DFT results

* CuHgF5 (No. 2), aluminum substituting for mercury, 1 in every 4 substituted: MN15 total spin moment per cell 1 μB, maximum atom-resolved spin moment 1.142 μB
* K4NaAt5 (No. 166), neutral astatine monovacancy (site 2 of 3), 30 atoms per supercell: HSE06 (remark: doubtful) total spin moment per cell 0.500 μB, maximum atom-resolved spin moment 0.011 μB
* chalcopyrite-type ZnSnSb2, vanadium substituting for tin, x_V = 25%: LDA (remark: doubtful: the moment doesn't fit the electron count, so bands are partly filled on this k-mesh) total spin moment per cell 1.349 μB, maximum atom-resolved spin moment 1.517 μB
* chalcopyrite ZnSnAs2 (I-42d), Ta substituting for Zn, 1 in 8: HSE06 (remark: doubtful) total spin moment per cell 1 μB, maximum atom-resolved spin moment 0.593 μB
* ramsdellite TiO2, antimony substituting for titanium, x_Sb = 6.25%: TASK total spin moment per cell 1 μB, maximum atom-resolved spin moment 0.240 μB
* MgCd4Hg3S8 (No. 156), aluminum substituting for mercury (site 3 of 3), 1 in every 9 substituted: HSE06 (remark: doubtful) total spin moment per cell 0.000 μB, maximum atom-resolved spin moment 0.015 μB
* Cs2RbAlCl6 (No. 225), neutral rubidium self-interstitial, 30 atoms per supercell: r²SCAN total spin moment per cell 1 μB, maximum atom-resolved spin moment 0.463 μB
* LiSr2Fe2N3 (No. 15), cobalt substituting for iron, 1 in every 8 substituted: LDA total spin moment per cell 1.065 μB, maximum atom-resolved spin moment 2.114 μB